## ordered ZnGe0.5Si0.5Sb0.5P1.5 [P1, No. 1], in the Zn2SnSiSbP3 lattice
DFT-PBEsol results
remark: doubtful
mean clamped-ion dielectric constant: 14.60
long-wavelength index of refraction (isotropic average): 3.821